{"formula": "the aqueous equilibrium [Cu(C3H4N2)(H2O)3]⁺ ⇌ [Cu(C3H4N2)(OH)] + 2 H2O + H⁺", "case": "ligand, in any protonation state: pyrazole", "xc": "ωB97M-V/SMD//B3LYP-D4 with 12 explicit outer waters", "remark": "this method missed its lab check; the method's mean absolute error on like measurements is 1.6 log units", "pKa at 25 °C": 10.2, "standard Gibbs energy of reaction at 25 °C [kJ/mol]": 58.0}
{"formula": "equilibrium in water between reactants [VO2(H2O)4]⁺ + C2H4O2 and products [VO2(C2H4O2)(H2O)3]⁺ + H2O", "case": "ligand, in any protonation state: acetate", "xc": "PBE0-D3(BJ)/SMD//B3LYP-D4 with 12 explicit outer waters", "remark": "not checked against measurements, and ωB97M-V/SMD's mean absolute error on binding constants is 1.8 log units", "log10 of the equilibrium constant at 25 °C": -0.3}
{"formula": "*Mo(NH2)Cl2 → *Mo(HCl)(NH)Cl on β-Mo2N(001) (Mo/N termination)", "xc": "optB88-vdW//rev-vdW-DF2", "remark": "this method puts whole depositions too far uphill", "reaction energy (each species adsorbed separately) [eV]": 1.82}
{"formula": "CH2C bound to the silicon-terminated (10-11) face of hexagonal-phase MoSi2", "xc": "rev-vdW-DF2", "shortest bond from adsorbate C to surface Si [Å]": 1.91, "shortest bond from adsorbate C to surface Mo [Å]": 2.24, "C-C bond length within the adsorbate [Å]": 1.41, "C-H bond length within the adsorbate [Å]": 1.09}